[r2SCAN+rVV10] 180° domain wall on the (010) plane of Pca2_1 Hf₀.₅Zr₀.₅O₂, with the tetragonal pattern reversed and the polar layers in register, which is locally Pbca, cations ordered in planes that alternate along a: ⟨d(Hf)⟩ in the domain interior = 2.144 Å, ⟨d(Zr)⟩ in the domain interior = 2.159 Å, mean Hf bond length at the domain wall = 2.142 Å, mean Zr bond length at the domain wall = 2.157 Å, average Zr bond length at the saddle point of domain-wall motion = 2.148 Å, average Hf bond length at the saddle point of domain-wall motion = 2.132 Å